Calculated properties

- In-Zn-O in the amorphous phase (In:Zn at. ratio 2:1), Zn atom (bonded to 4 O; to 5 O without the defect; 2.46 Å from the defect) at an O vacancy holding two H (charge 0; as two H on metals; the missing O was bonded to 3 In and 1 Zn; nearest metals In at 2.0 Å, In at 2.1 Å, In at 2.4 Å, Zn at 2.7 Å and In at 3.3 Å): LAK on r2SCAN geometries (remark: such values missed their lab check; a learned potential made the glass) QCC C_Q for Zn-67 30.8 MHz
- Q³ α-cristobalite SiO2(101) surface (4.9 SiOH nm⁻²), band of the antisymmetric Al-O stretch of OH bonded to Al (mixed with the bend of OH bonded to Si; one mode per cell) at the reacting site before the step Al-O-H* + Hf(NMe2)4 → Al-O-Hf(NMe2)3* + HNMe2 (earlier: AlMe3 monomer binds at O-H and loses Me as CH4, then H2O replaces the grafted group's Me with OH, releasing CH4 (twice)), 1.6 nm² cell: rev-vdW-DF2 (remark: not checked against measurements) infrared intensity per cell for polarization perpendicular to the surface 48 km/mol